{"formula": "trigonal Y3C12As2", "sg": "P-3m1, No. 164", "xc": "rev-vdW-DF2", "V/N [Å3/atom]": 12.9}
{"formula": "orthorhombic Cs2TlCuGeTe4", "sg": "P212121, No. 19", "xc": "hybrid DFT (HSE06)", "theoretical VBM–CBM gap [eV]": 1.22}
{"formula": "LiCu2O3", "sg": "Immm", "xc": "r2SCAN+U+rVV10", "modulus of rigidity (G) [GPa]": 89, "Young's modulus E [GPa]": 226}
{"formula": "monoclinic Ca2OBr2", "sg": "P21/c, No. 14", "xc": "DFT (r2SCAN)", "modulus of rigidity (G) [GPa]": 16, "Young's modulus E [GPa]": 43}